First-principles data

formula & space group & system & method & remark & maximum zone-center phonon frequency (no LO-TO splitting) [1/cm] \\
\hline
Cd$_2$SSe & P$\bar{4}$m2 & -1% [001] uniaxial strain & PBEsol & without LO-TO splitting & 253 \\